{"formula": "KNaGa2Te4", "sg": "I422", "case": "-1% uniaxial strain along [110]", "xc": "MACE-MPA-0 (machine-learned potential)", "strain energy [meV per atom]": 0.235, "uniaxial stress (tension positive) [GPa]": -0.237}
{"formula": "Zr2GeSiO8", "sg": "I-4", "case": "-1.2% uniaxial strain along [001]", "xc": "rigid-ion Morse (force field)", "strain energy [meV per atom]": 1.645, "uniaxial stress (tension positive) [GPa]": -4.369}
{"formula": "ferroelectric LiTaO₃", "sg": "R3c, no. 161", "case": "+2.4% isotropic strain within the (11-20) plane", "xc": "PET-OMAD-S+D3(BJ) (machine-learned potential)", "strain energy [meV per atom]": 10.56, "mean in-plane stress σ_∥ (positive = tensile) [GPa]": 6.590}
{"formula": "Cu₂ZnHfS₄", "sg": "I-4, no. 82", "case": "under uniaxial strain of +2% in the [110] direction", "xc": "PET-OMAD-S (machine-learned potential)", "strain energy [meV per atom]": 1.310, "uniaxial stress (tension positive) [GPa]": 1.157}